Task: estimate the r²SCAN result for magnesium dititanate (Cmc2_1, orthorhombic).
Answer: net magnetization 0.00 μB per atom